Formula & Symmetry & Case & Functional & Result \\
\hline
Cu2TaN2Br & P-6m2 & - & PBE & N(E) within ~0.2 eV of E$_F$ 0.723 states/eV per atom \\
AgBGe & P6$_3$/mmc & - & PBEsol & N(E) within ~0.2 eV of E$_F$ 0.149 states/eV per atom \\
MnFeCoNi$_5$ & Pmm2 & - & PBE & N(E) within ~0.2 eV of E$_F$ 0.745 states/eV per atom; spin polarisation in the vicinity of the Fermi level -20.73 %; maximum spin magnetic moment on a single atom 3.066 μ_B \\
AgCu$_4$Al$_5$ & C2/m & +3.6% uniaxial strain along [010], other dimensions held & PBEsol & N(E) within ~0.2 eV of E$_F$ 0.218 states/eV per atom \\